Simulation summary

r2SCAN meta-GGA predicts that the Tb2Ni2O7 (110) surface (space group No. 227) (ISPIN = 1) has a specific surface energy of 1.94 J m⁻².